Computed values

crystal  method  energy from the start [eV]
Si: the Si(001) surface with 1 B, 2 Cl and 3 Si added, structure a33187  Ours   (PBEsol)  0.25
HfO2: monoclinic HfO2 with 1 C, 1 F and 3 H added, and 1 O removed, structure db9967  Ours   (PBEsol)  -3.30
SiO2: α-quartz with 1 O and 1 H added, in charge state +1, structure c574ab  Ours   (PBEsol)  0.12